Computed values

r2SCAN meta-GGA run on B3 aluminium phosphide, Ru at the Al position (RuAl) (remark: the spin is unsure) finished: N_unpaired (q = +1) = 0.0, N_unpaired (q = 0) = 1, m_loc(Ru), q = 0, PAW-sphere projection = 0.53 μB
rev-vdW-DF2 run on the reaction ScBr2* → ScBr* + Br* on Al/Sc-terminated Al3Sc(111) (remark: this method missed its lab check) finished: activation barrier relative to the adsorbed reactant = 0.92 eV
r2SCAN-D4//rev-vdW-DF2 run on solid W(C8H10)(CO)3 (C8H10 has SMILES Cc1cccc(C)c1), P21/m molecular solid, 2 f.u. in each primitive cell, hypothetical packing borrowed from the analogous chromium compound (remark: the same calculation in rev-vdW-DF2 missed its lab check on differences between like compounds; melting and decomposition are ignored; this method overstates metal-organics' vapor pressures, on average over tenfold) finished: log10(p_vap/Pa) at 25 °C = -2.2, log10(p_vap/Pa) at 100 °C = 1.4, log10(p_vap/Pa) at 150 °C = 3.1, log10(p_vap/Pa) at 200 °C = 4.4, subl. temp. (VP = 1 mmHg) = 392 K
HSE06 on r2SCAN geometries run on amorphous oxide with a metal composition of In:Ga:Zn = 3:1:2, In atom (neighbours O at 2.09, 2.10, 2.13, 2.14 and 2.16 Å; nearest metal Zn at 3.28 Å; 5.2 Å from the defect) at an O vacancy (charge +1; the missing O was bonded to 1 In, 1 Ga and 2 Zn; nearest metals Ga at 2.0 Å, Zn at 2.1 Å, Zn at 2.3 Å, In at 2.6 Å and Ga at 3.3 Å) (remark: not checked against measurements; a learned potential made the glass; this method's Ga and In couplings were 30 to 70% too small in two measured radicals; the isotropic part lacks core polarization; this form is never the stable one in HSE06) finished: Fermi contact term for ¹¹⁵In = 47.4 MHz, ¹¹⁵In HFCC (smallest-magnitude principal component) = 46.2 MHz, ¹¹⁵In hyperfine coupling tensor principal component (intermediate in magnitude) = 46.5 MHz, strongest principal hyperfine coupling to the indium-115 nucleus = 49.6 MHz
rev-vdW-DF2 run on C2 adsorbed on O-precovered (8.1 nm⁻²) Si-terminated CoSi2(111), A = 1.12 nm² (remark: the surface itself rearranges; the layer rearranges into a lower form than its reference; an adsorbed state may be short-lived; the layer has a lower arrangement that the search missed; the search may have missed a lower arrangement of the layer; may include a further rebuilding of the surface) finished: closest C(ads)–Si(surf) contact = 1.82 Å, closest C(ads)–Co(surf) contact = 2.14 Å, C-C bond length of the adsorbed species = 1.27 Å
r2SCAN+rVV10 run on amorphous SiO2 with 4.1 OH/nm², reaction O-H* + SiHMe(OEt)2 → O-SiHMe(OEt)* + EtOH (first ligand exchange), surface supercell of 1.45 nm² (remark: one patch of a glass that a learned potential made) finished: ZPE correction to the activation barrier, relative to the adsorbed state = -0.08 eV, zero-point energy correction to the transition-state energy relative to the separated reactants = -0.04 eV, ΔE_ZPE of adsorption, prior to reaction = 0.04 eV, ΔZPE of reaction (separated reactants → separated products) = 0.02 eV
scalar-relativistic r2SCAN run on an isolated pair of neutral C and Lu atoms, lowest electronic state found finished: HOMO energy at 0.2 Å = -4.83 eV, HOMO energy at 0.25 Å = -4.41 eV, HOMO energy at 0.3 Å = -5.39 eV, HOMO energy at 0.35 Å = -4.90 eV, HOMO energy at 0.4 Å = -3.98 eV, HOMO energy at 0.45 Å = -3.22 eV
harmonic transition-state theory on r2SCAN+rVV10//rev-vdW-DF2 run on CH3N* -> CH3* + N* on γ-TiAl(110) with Al termination (remark: the same calculation in rev-vdW-DF2 missed its lab check on barriers; a lower minimum than the products' lies just after the saddle; the slab's lower magnetic state isn't used) finished: log₁₀(k_−1/s⁻¹), reverse step, per site with θ = 1 for each reacting adsorbate, T = 300 °C = -3.5